Simulation summary

orthorhombic NiZn<sub>2</sub> (Cmcm) by r2SCAN, Reuss's bound at 300 K → bulk modulus (Reuss bound) at 300 K calculated with r²SCAN 133.9 GPa
cubic PtBi<sub>3</sub> (Im-3) by Ziman's formula (on r2SCAN's electron-phonon coupling, with PBEsol's spin-orbit correction) → d ln ρ<sub>e</sub>-ph/dT at T = 300 K (r2SCAN, SOC-corrected where applicable) 0.340 % per K
cubic Sc<sub>4</sub>Os<sub>3</sub>Pb (Im-3m) by r2SCAN, intrinsic part, bands filled at 300 K → r2SCAN SHC 215 ħ/e S/cm, σ<sub>SH</sub> (r2SCAN, spin ∥ spin current) 0 ħ/e S/cm
orthorhombic Cs<sub>2</sub>HfWB<sub>2</sub>O<sub>9</sub> (P2<sub>1</sub>2<sub>1</sub>2<sub>1</sub>) by r²SCAN → average volume per atom 18.0 Å³ per atom
orthorhombic Ba<sub>4</sub>Bi<sub>2</sub>S (Pbam) by r2SCAN+rVV10 → G 13 GPa, Young's modulus (Y) 35 GPa
tetragonal LaC2 (I4/mmm) by r2SCAN, with independent particles → optical constant k of the film at 193 nm 0.96, Re(ñ) of the film at 193 nm 2.28
monoclinic Cu<sub>2</sub>CdSiTeSe<sub>3</sub> (Cm) by AMSET without the carriers' screening of phonons (r2SCAN's bands fitted to HSE06's, with spin-orbit coupling) → POP share of the total hole scattering rate at 300 K (pure crystal) 97 %, ratio of the maximum p-type power factor along the best axis to the worst-axis power factor at the same carrier concentration (AMSET, 300 K) 2.2, AMSET best-axis power factor S²σ at optimal hole doping at 300 K 17.9 μW/(cm K²), AMSET-predicted p-type electrical conductivity at a carrier density of 10¹⁹ cm⁻³ and T = 300 K 82 S/cm, hole mobility at p = 10¹⁹ cm⁻³ and 300 K (AMSET) 51 cm²/(V s)
Ca4HfN4 (P-1) by r2SCAN, without spin-orbit coupling, over all directions → conduction-band effective mass 0.45 m_e